{"compound": "H4CoO2F2", "space_group": "C2/m", "method": "rev-vdW-DF2", "magnetic moment per atom [Bohr magnetons per atom]": 0.33}
{"compound": "SrCaS4", "space_group": "P4/nbm", "method": "DFT-HSE06", "calculated energy gap [eV]": 2.31}